Computed values

low-density a-InGaZnO4 model with ρ = 5.53 g·cm⁻³, O atom (of a hydroxyl; neighbours In at 2.18 Å (which has 5 O), In at 2.30 Å (5 O), In at 2.35 Å (6 O); H at 0.977 Å; 0.98 Å from the defect) at interstitial H (charge +1; as a hydroxyl; nearest metals In at 2.6 Å, In at 2.6 Å, In at 2.7 Å, Ga at 2.8 Å and Ga at 2.8 Å) by HSE06 ΔSCF on r2SCAN geometries (remark: a learned potential made the glass; includes a lasting rearrangement of the glass; without the cell's charged background, about 0.2 eV higher per unit of positive charge) → O 1s core-level binding energy shift relative to the O average in the defect-free film 1.44 eV